Simulation summary

## CH3(ads) on Ru(0001) at a preadsorbed DMBD coverage of 1.3 nm⁻², 1.59 nm² cell, dmbd: 2,3-dimethylbutadiene
r²SCAN+rVV10//rev-vdW-DF2 results
remark: the same calculation in rev-vdW-DF2 missed its lab check on clean surfaces; the clean surface's cell may differ in width
weakening of adsorption relative to the clean surface (positive if weaker): 0.16 eV

## SiH3 adsorbed on Si-terminated IrSi(011) (axes b < a < c) precovered with 7.6 Si per nm², 1.57 nm² cell
optB88-vdW//rev-vdW-DF2 results
remark: the same calculation in rev-vdW-DF2 missed its lab check on clean surfaces; an adsorbed state may be short-lived
weakening of adsorption relative to the clean surface (positive if weaker): 0.56 eV

## HI adsorbed on Mo(110) with a precoverage of 1.7 C6H6 nm⁻², 1.75 nm² of surface per periodic cell
rev-vdW-DF2 results
remark: this method missed its lab check on clean surfaces; an adsorbed state may be short-lived; the clean surface's cell may differ in width
weakening of adsorption relative to the clean surface (positive if weaker): 0.01 eV

## SiI2 adsorbed on a silicon-terminated Mo3Si(110) slab precovered with 4.4 chlorine atoms per nm², 1.35 nm² of surface per periodic cell
rev-vdW-DF2 results
remark: this method missed its lab check on clean surfaces; an adsorbed state may be short-lived
weakening of adsorption relative to the clean surface (positive if weaker): 0.06 eV